MACE-MPA-0 (machine-learned potential) run on CuBa2HgO4 (P4/mmm), (001) in-plane biaxial strain of +3% finished: lowest q = 0 optical phonon frequency ν_opt (minus sign if imaginary) = 30.85 1/cm